Computed values

PBE+U gives GaFe₃O₆ (space group R3, #146) (remark: doubtful: it includes the strain energy of another functional's geometry) an excess enthalpy over a mechanical mixture of R-3c Fe₂O₃ and R-3c Ga₂O₃ of -172.7 meV per atom.